Compound, Symmetry, Method, Result
Cu3 Rh6 Si2 Sn1, "Immm, No. 71", PET-OMat-S (machine-learned potential), formation energy per atom -0.46 eV/atom
Hg2 S3 Te1 Zn2, "Cm, No. 8", PBEsol+D3(BJ), computed Eg 0.00 eV
Ag1 In5, "P6̄2m, No. 189", PBEsol+D3(BJ), electronic density of states near the Fermi level (within about 0.2 eV) 0.418 states/eV per atom
Al5 As1 N4, "I4̄m2, No. 119", r2SCAN meta-GGA, formation energy per atom -1.18 eV/atom
K1 Rh1 S2, "R3̄m, No. 166", TASK, computed min. direct gap 1.657 eV
Sc3In2YN6, P2/m, HSE06 hybrid DFT, computed min. direct gap 1.889 eV
Ba1 Cu4 P2, "R3̄m, No. 166", DFT (PBEsol), formation energy per atom -0.42 eV/atom
L12 NbAl₃, -, WC, electronic density of states near the Fermi level (within about 0.2 eV) 0.552 states/eV per atom; Fermi-surface average of vF 5.300 10⁵ m/s